DFT (r2SCAN) gives in-plane migration of the C interstitial along the Σ5 (210)[001] symmetric tilt boundary of CsCl-structure RuAl (remark: not checked against measurements) a defect segregation energy with respect to bulk RuAl (negative = bound) of -0.61 eV.